{"compound": "ordered In0.5Ga0.5Bi", "space_group": "P-4m2", "method": "LAK", "DOS within ~0.2 eV of EF [states/eV per atom]": 0.102}
{"compound": "CaCu4In", "space_group": "F-43m", "method": "DFT (PBEsol)", "DOS within ~0.2 eV of EF [states/eV per atom]": 0.460}
{"compound": "LuPt2Al2", "space_group": "P4/nmm", "method": "DFT-LDA", "DOS within ~0.2 eV of EF [states/eV per atom]": 0.474}
{"compound": "CoNiAs", "space_group": "P4/nmm", "method": "DFT-LDA", "DOS within ~0.2 eV of EF [states/eV per atom]": 0.321}
{"compound": "Cd3Sn2Se2Te3", "space_group": "C2/m", "system": "-1.5% biaxial strain in the (001) plane", "method": "HISS", "DOS within ~0.2 eV of EF [states/eV per atom]": 0.037}
{"compound": "VCu3", "space_group": "Fm-3m", "method": "OFR2", "DOS within ~0.2 eV of EF [states/eV per atom]": 0.555, "mean Fermi velocity ⟨vF⟩ [10⁵ m/s]": 2.909}
{"compound": "NiCuAl4", "space_group": "P3m1", "system": "(10-10) plane strained biaxially by -3%", "method": "DFT (PBEsol)", "DOS within ~0.2 eV of EF [states/eV per atom]": 0.339, "mean in-plane stress (negative in compression) [GPa]": -6.590}
{"compound": "ZnIrBr6", "space_group": "R-3", "method": "vdW-DF-C09", "DOS within ~0.2 eV of EF [states/eV per atom]": 0.660}